First-principles data

Crystal	Symmetry	Case	Method	Remark	Result
low-density amorphous InGaZnO4 (4.75 g/cm³)	-	In atom (neighbours O at 2.10, 2.13, 2.23 and 2.33 Å; nearest metal Ga at 2.91 Å; 1.97 Å from the defect) with the most spin in its sphere at an O vacancy (charge +1; the missing O was bonded to 2 In and 1 Ga; nearest metals Ga at 1.9 Å, In at 2.0 Å, In at 2.5 Å, Ga at 3.3 Å and In at 3.7 Å)	LAK on r2SCAN geometries	a learned potential made the glass; this form is never the stable one in HSE06	l = 0 component of the spin population in the atom's PAW augmentation sphere 0.082 electrons; atomic p spin population (PAW sphere) 0.064 electrons; spin-up minus spin-down d occupation in the atom's PAW sphere 0.009 electrons
Ir2ZnB2	I4/mmm	r2SCAN structure	HSE06 + Boltzmann transport with a constant mean free path	the same calculation in r2SCAN missed its lab check; so anisotropic that a polycrystal's value can lie far from the mean	weak-field ordinary Hall coefficient at 295 K with the magnetic field along the a axis 47.1 ×10⁻¹⁰ m³/C; ordinary weak-field Hall coefficient at 295 K with the field along the c axis (negative for electron-like carriers) -6.83 ×10⁻¹⁰ m³/C; orientationally averaged weak-field ordinary Hall coefficient at 295 K 29.1 ×10⁻¹⁰ m³/C
organosilicate glass (SiCOH) with CH3/Si = 1/3 (Si30C10O55H30 model)	-	reaction Si-O + H2 → Si-H + H-O of one molecule with one Si-O bond, at one 1.61 Å bond picked as typical, with the attacked Si bonded to 4 O, and the leaving O to 2 Si at an angle of 132° to the bond	PBE0-D3(BJ) on r2SCAN+rVV10 geometries	barely checked against measurements; the glass is a bond-switching model; probably about 0.2 eV too low, to judge by coupled cluster on molecules	E(TS) − E(free molecule) − E(empty glass) 2.59 eV; E_TS − E(lowest state of the molecule beside the bond) 2.71 eV
Cu2O(100) with 5.6 bridging OH per 100 Å² (model for the native oxide on copper)	-	tetrakis(dimethylamido)hafnium adsorbed on a full inhibitor layer of butylphosphonic acid (bound by BuPO3H2 + OH* → PC4H10O3* + H2O; 5.6 per nm²), 1.43 nm² cell	optB88-vdW//r2SCAN+rVV10	not checked against measurements	E_ads of the molecule (negative = bound) -0.75 eV
the reaction Ni(Cp)* → Ni* + (Cp)* on Ni-terminated δ-Ni2Si(100) (axes b < a < c)	-	-	rev-vdW-DF2	this method missed its lab check; the saddle has no imaginary mode on a rigid slab	E_TS − E_IS, with the adsorbed reactant as initial state 0.60 eV
the reaction Mo(N(CH3)2)4* → Mo(N(CH3)2)3* + N(CH3)2* on Si-terminated tetragonal MoSi2(112) precovered with 15.7 Si per nm²	-	1.65 nm² cell	r2SCAN+rVV10//rev-vdW-DF2	the same calculation in rev-vdW-DF2 missed its lab check on clean surfaces' barriers; the barrier may be too high, as the path starts above the reactants' lowest state; the search may have missed a lower arrangement of the layer; the layer is metastable	transition-state energy referenced to the vapor-phase reactant -2.52 eV
post-reaction complex of the ligand exchange AlH(CH3)2 + SiH2Cl2 → Al(CH3)2Cl + SiH3Cl in the gas phase	-	singlet	ωB97X-D3(BJ)	-	d(Si–H) for the bond formed by the reaction 1.47 angstrom; Mayer bond index of the Si-H bond that the reaction creates 0.95
amorphous indium gallium zinc oxide with an atomic ratio of In:Ga:Zn = 1:1:2	-	O atom (bonded to 1 In, 1 Ga and 2 Zn at 1.86 to 2.13 Å), defect-free, quenched sample 4	LAK on r2SCAN geometries	such values missed their lab check; a learned potential made the glass	electric quadrupole coupling constant C_Q of the O-17 nucleus 3.49 MHz
intermediate of the gas-phase silylation Ru(EtCp)2 + SiH4 → Ru(EtCp)(SiH3) + EtCpH	-	singlet, whose only reacting bonds are the old Ru-C and the new Ru-Si; EtCpH: 1-ethylcyclopentadiene	PBE0-D3(BJ)//ωB97X-D3(BJ)	not checked against measurements	H_rel (298 K, separated reactants as zero) 98.4 kJ mol⁻¹
SeZn	-	Sn_Zn center	DD-RSH-CAM	-	nearest-neighbour distance d_NN of Sn (neighbour: Se), charge +2 2.52 angstrom; Sn off-site displacement, q = +2 0.03 angstrom; nearest-neighbour distance d_NN of Sn (neighbour: Se), charge +1 2.65 angstrom; Sn off-site displacement, q = +1 0.06 angstrom; nearest-neighbour distance d_NN of Sn (neighbour: Se), charge 0 2.72 angstrom; Sn off-site displacement, q = 0 0.80 angstrom
GaP	-	-	r2SCAN	-	maximum phonon frequency 12.1 THz; speed of sound of the slow TA branch averaged over all directions 3.53 km/s; orientation-averaged fast shear wave velocity 4.01 km/s; orientation-averaged P-wave velocity V_P 6.39 km/s
gas-phase reaction CHBr3 → CBr3 + H	-	-	a collision-limit estimate on ωB97M(2)//PBE0-D3(BJ)	not checked against measurements	upper bound on log10(k∞/s⁻¹) at 200 °C -26.4; upper bound on log10(k∞/s⁻¹) at 300 °C -18.8; upper bound on log10(k∞/s⁻¹) at 400 °C -13.5